Within r2SCAN, the point defect Al_Fe (next to 8 Co and 6 Fe) in Fe6Co5Pt (P-3m1) (1-in-18 replacement) is found to have a mean density of states in a window of roughly ±0.4 eV centred on EF of 0.572 states/eV per atom, a spin polarization P close to the Fermi level of -52.86 %, a total spin magnetic moment of the cell of 80.88 μ_B and a maximum local spin moment of 3.191 μ_B.
The point defect V_Cs^× in Cs2Lu2Bi2S (I4/mmm) (cell size N_atoms = 35) was studied in PBEsol, where its mean density of states in a window of roughly ±0.4 eV centred on EF equals 0.314 states/eV per atom.